Calculated properties

- tetragonal Co₂MnV [P4/mmm, no. 123]: r2SCAN absorption cross section per unit volume of a small sphere in water from 400 to 700 nm 9.2 μm²/μm³, absorption cross section per unit volume of a small sphere in water from 700 to 1350 nm 3.2 μm²/μm³
- LaMn4Al8 [I4/mmm]: r2SCAN Vzz(La) 3.67 ×10²¹ V/m², La quadrupolar asymmetry parameter ηQ 0.00, magnitude of e²qQ/h at the La site 18.3 MHz, highest La NQR frequency 3.92 MHz, Vzz(Mn) -3.28 ×10²¹ V/m², Mn quadrupolar asymmetry parameter ηQ 0.63
- monoclinic RhLi₂KF₆ [C2/c, no. 15]: r2SCAN r2SCAN gap without SOC 2.64 eV
- triclinic MnO₂F₄ [P-1, no. 2]: r2SCAN+rVV10 distance between nearest oxygen atoms 1.18 angstrom, Mn–F nearest-neighbor distance 1.75 angstrom
- monoclinic CsN₃S₂O₄ [P2₁/c, no. 14]: r2SCAN electron effective mass mn* (density of states) 17 m₀, Nc at 300 K 1.8e+21 cm⁻³, energy offset of the second conduction band from the first 0.00 eV, mh 11 m₀, hole density-of-states effective mass 8.6 m₀, valence band effective density of states Nv at 300 K 6.4e+20 cm⁻³
- orthorhombic Ni₂SrSi₃ [Cmcm, no. 63]: r2SCAN Sr 4d projected DOS at the Fermi level (states/eV per Sr atom) 0.16, Ni 3d projected DOS at the Fermi level (states/eV per Ni atom) 0.19, Si 3p projected DOS at the Fermi level (states/eV per Si atom) 0.16
- rhombohedral Ir₃EuGe₇ [R-3c, no. 167]: r2SCAN ωp 1.81 eV, square root of the mean-square Fermi velocity 2.42 ×10⁵ m/s, resistivity–mean free path product (ρλ) 54.0 ×10⁻¹⁶ Ω m², lowest plasma frequency ωp 1.77 eV, Drude plasma energy (maximum over directions) 1.83 eV, product of bulk resistivity and mean free path (ρ0λ) along the optimal axis 46.1 ×10⁻¹⁶ Ω m²
- cubic Mn₃SeS₃ [I-43m, no. 217]: r2SCAN + spin-orbit coupling total spin magnetisation (μ₀M_spin) 1.15 T